LaAsP₂ [C2/m], +1.5% biaxial strain in the (010) plane
functional: GGA-PBEsol
maximum first-shell bond length around phosphorus: 2.420 Å
lattice strain Δd/d0 of the (010) planes: -1.234 %